First-principles data

DFT-PBEsol run on rhombohedral ScYO2 (R-3m) (remark: without LO-TO splitting) finished: ω_max(Γ) = 637 cm-1
DFT-PBEsol run on orthorhombic B3PAsSb (Imm2), at 6 gigapascals finished: average volume per atom = 13.6 Å3/atom
rMS-RPBEl run on tetragonal CuWNi2 (P4/mmm) finished: average volume per atom = 12.1 Å3/atom
DFT-HSE06 run on tetragonal Ba2GeO4 (I4/mmm) finished: computed lowest direct bandgap = 4.636 eV
DFT-HSE06 run on FeCu2Ga4 (I4/mmm), on the lattice of FeCu2Al4 (remark: without LO-TO splitting) finished: ω_max(Γ) = 298 cm-1
PBEsol+DMFT run on tetragonal Ir5Co (P4/mmm) finished: largest persistent d-electron local moment in the paramagnet = 0.673 μ_B, maximum instantaneous local moment of a d shell = 1.621 μ_B, ratio of the quasiparticle effective mass to the band mass = 1.453
DFT-HSE06 run on HfPd2Al (I4/mmm) (remark: doubtful: it includes the strain energy of another functional's geometry) finished: formation energy from the elements = -0.97 eV/atom
BEEF-vdW run on SrMg7O8 (P3m1) (remark: doubtful) finished: hole effective mass mh* harmonically averaged over directions = 7.188 m₀